compound  symmetry  system  method  result
Pd8Ta  I4/mmm, No. 139  (100) facet, 12.4 Å film  v2-sregTM  vacuum work function 4.7 eV
B2BaO6Sn  R-3, No. 148  vanadium replacing tin, 1 in 4  PBEsol+SOC  M_tot per cell 0.998 μB; maximum atom-resolved spin moment 0.960 μB; maximum absolute local orbital moment 0.003 μB